Within DFT (LDA), hexagonal ordered CuSe0.5Te0.5 [P-6m2] (uniaxial [0001] strain of +0.8%) is found to have a N(E) within ~0.2 eV of EF of 0.543 states/eV per atom and an avg. Fermi velocity vF of 6.828 10⁵ m/s.
AgAlH4 [I41/a] (on the lattice of NaAlH4) was studied in DFT-PBEsol (remark: without LO-TO splitting), where its highest phonon wavenumber at q = 0 (without LO–TO splitting) equals 1484 cm^-1.